DFT results

Within HISS, Al6 Sc1 Y2 Zn6 [#69] (-1.2% [001] uniaxial strain) is found to have a V/N of 17.8 Å³ per atom.

Within DFT-PBEsol, Ni1 Pt5 [#123] (ISPIN = 1) is found to have a V/N of 14.2 Å³ per atom.

Within DFT-PBEsol, ordered Mg₀.₂Hg₀.₄Zn₀.₄S [#20] is found to have a V/N of 22.3 Å³ per atom.

Within DFT-PBEsol, ordered Mg₀.₂Zn₀.₈Se₀.₈Te₀.₂ [#44] is found to have a V/N of 24.2 Å³ per atom.